Compound  Space group  measured  Functional  Result
hexagonal Si2O3  #190  -  r²SCAN  optical dielectric constant 2.64; lowest zone-centre optical mode frequency -21 cm-1; highest optical phonon frequency for q → 0 including the nonanalytic term 1208 cm-1
trigonal Hf3TeS5  #157  -  r²SCAN  optical dielectric constant 8.50
triclinic Sn3CsSiB7N7F11  #1  -  HSE  optical dielectric constant 2.51; lowest zone-centre optical mode frequency 3 cm-1; highest optical phonon frequency for q → 0 including the nonanalytic term 1550 cm-1
triclinic Cd3MgSi4P8  #1  -  HSEsol  optical dielectric constant 8.65; lowest zone-centre optical mode frequency 62 cm-1; highest optical phonon frequency for q → 0 including the nonanalytic term 538 cm-1
BeCl2  Pa-3  -  PBE0  optical dielectric constant 2.44; lowest zone-centre optical mode frequency 41 cm-1; highest optical phonon frequency for q → 0 including the nonanalytic term 666 cm-1
monoclinic BeCaB2O5  #5  -  r²SCAN  optical dielectric constant 2.84; lowest zone-centre optical mode frequency 157 cm-1; highest optical phonon frequency for q → 0 including the nonanalytic term 1556 cm-1
rhombohedral LiAl3O6H2  #160  -  r²SCAN  optical dielectric constant 2.89; lowest zone-centre optical mode frequency 61 cm-1; highest optical phonon frequency for q → 0 including the nonanalytic term 2113 cm-1; average polar-mode frequency ⟨ω⟩ 221 cm-1
hexagonal GaTlO3  #194  -  r²SCAN  optical dielectric constant 5.32; lowest zone-centre optical mode frequency 63 cm-1; highest optical phonon frequency for q → 0 including the nonanalytic term 641 cm-1
Mg3WN4  Pmn21  -  r²SCAN  optical dielectric constant 4.57; lowest zone-centre optical mode frequency 124 cm-1; highest optical phonon frequency for q → 0 including the nonanalytic term 917 cm-1
orthorhombic ZnMgSiO4  #62  -  r²SCAN  optical dielectric constant 3.04; lowest zone-centre optical mode frequency 58 cm-1; highest optical phonon frequency for q → 0 including the nonanalytic term 1054 cm-1
rhombohedral BaHfB2O6  #148  -  r2SCAN0  optical dielectric constant 2.97; lowest zone-centre optical mode frequency 78 cm-1; highest optical phonon frequency for q → 0 including the nonanalytic term 1449 cm-1
orthorhombic AlB3O6  #62  -  r²SCAN  optical dielectric constant 2.46; lowest zone-centre optical mode frequency 65 cm-1; highest optical phonon frequency for q → 0 including the nonanalytic term 1612 cm-1
orthorhombic HgSrSiS4  #34  -  r²SCAN  optical dielectric constant 5.28
BaSrTiSnO6  F-43m  -  PBE0  optical dielectric constant 4.34; lowest zone-centre optical mode frequency -26 cm-1; highest optical phonon frequency for q → 0 including the nonanalytic term 812 cm-1
trigonal TaTiYO6  #149  -  r2SCANh  optical dielectric constant 4.38; lowest zone-centre optical mode frequency -29 cm-1; highest optical phonon frequency for q → 0 including the nonanalytic term 774 cm-1
monoclinic WO3  #14  electronic permittivity = 5 (300 K)  r2SCAN+U  optical dielectric constant 5.24; lowest zone-centre optical mode frequency 35 cm-1; highest optical phonon frequency for q → 0 including the nonanalytic term 1075 cm-1; lowest IR-active phonon frequency 72 cm-1; birefringence in the static limit 10.55